DFT results

When Ti2CN in Cmc2_1 is calculated with r2SCAN (remark: doubtful), the electron-phonon coupling constant λ is 1.379 and the electrons' mean free path at 300 K is 1.372 nm. We ran PBEsol on Cu2In in Fd-3m (remark: doubtful: two programs disagree under PBEsol) and found that its electron-phonon coupling constant λ is 0.256. When alpha-Ti in P6_3/mmc (+1.5% (10-10) biaxial strain) is calculated with r2SCAN, the electron-phonon coupling constant λ is 0.575 and the electrons' mean free path at 300 K is 2.752 nm. Experiment gives unstrained Ti (P63/mmc) an electron–phonon coupling constant of 0.38 (empirical, from tunnelling, Tc and specific heat). We ran PBEsol on Li2MgIn in Fm-3m and found that its electron-phonon coupling constant λ is 0.378 and its electrons' mean free path at 300 K is 13.02 nm. When L12 PdAu3 is calculated with r2SCAN, the electron-phonon coupling constant λ is 0.133 and the electrons' mean free path at 300 K is 37.08 nm. When ReGe in P213 (on the lattice of ReSi) is calculated with r2SCAN, the electron-phonon coupling constant λ is 0.644 and the electrons' mean free path at 300 K is 2.502 nm. We ran PBEsol on IrAg3 in Cmmm and found that its electron-phonon coupling constant λ is 0.484 and its electrons' mean free path at 300 K is 9.690 nm. We ran PBEsol on ZrMoGe4 in Cmmm and found that its electron-phonon coupling constant λ is 0.399 and its electrons' mean free path at 300 K is 7.573 nm. We ran r2SCAN on NbRuRhPt in Pmmm (fixed MoRuRhPt cell) and found that its electron-phonon coupling constant λ is 0.242 and its electrons' mean free path at 300 K is 14.44 nm. When LaOs2B2 in Fddd is calculated with r2SCAN, the electron-phonon coupling constant λ is 0.299 and the electrons' mean free path at 300 K is 7.320 nm. When TaMo3 in Cmcm is calculated with r2SCAN, the electron-phonon coupling constant λ is 0.232 and the electrons' mean free path at 300 K is 19.71 nm. We ran r2SCAN on Zr2CS MAX phase (-3% (10-10) biaxial strain) and found that its electron-phonon coupling constant λ is 0.156 and its electrons' mean free path at 300 K is 21.33 nm.